Computed values

Crystal & Space group & System & lab value & Method & Remark & Calculated band gap [eV] \\
\hline
orthorhombic Cd$_{5}$Hg$_{2}$S$_{6}$Se & Imm2 & - & - & GW (G₀W₀@r2SCAN) & - & 0.98 \\
monoclinic RbLiCd$_{3}$O$_{4}$ & Cm & - & - & GW (G₀W₀@HSE06) & - & 2.34 \\
tetragonal V$_{3}$Au$_{2}$ & I4/mmm & - & - & HSE & - & 0.00 \\
TiRh2Ni & P4/mmm & - & - & r²SCAN & - & 0.00 \\
VZr2S3Se3 & P3m1 & - & - & LDA & - & 0.00 \\
tetragonal PbLaS$_{2}$F & P4/nmm & - & - & HSE & - & 0.70 \\
half-Heusler HfPtGe & - & under biaxial strain of +2.4% in the (111) plane & - & HSE & - & 1.20 \\
hexagonal Zr$_{2}$In & P6$_{3}$/mmc & - & - & GGA-PBEsol & - & 0.00 \\
trigonal Hf$_{2}$TiS$_{2}$Se$_{4}$ & P3m1 & under biaxial strain of -1.5% in the (0001) plane & - & rev-vdW-DF2 & - & 0.00 \\
3R-LaCuO$_{2}$ & - & - & - & HSE & - & 3.91 \\
tetragonal VCu$_{3}$ & I4/mmm & - & - & HSE03 & - & 0.00 \\
rhombohedral CaMnSi$_{2}$O$_{6}$ & R$\bar{3}$ & - & - & r2SCAN+rVV10 & - & 1.66 \\
cubic Hg$_{3}$ZnS$_{4}$ & P$\bar{4}$3m & - & - & GGA-PBEsol & doubtful: the gap is so narrow that the bands may be crossed or inverted & 0.02 \\
rhombohedral HgGeF$_{6}$ & R$\bar{3}$m & at the lattice parameters of HgHfF$_{6}$ & - & DD-RSH-CAM & - & 8.36 \\
monoclinic CsNa$_{2}$SbSe$_{3}$S & Cm & - & - & HSE & - & 2.75 \\
rhombohedral InS & R3m & under biaxial strain of -2.4% in the (0001) plane & unstrained InS (β, orthorhombic, Pnnm): band gap = 2.07 eV (indirect) & HSEsol & - & 2.04 \\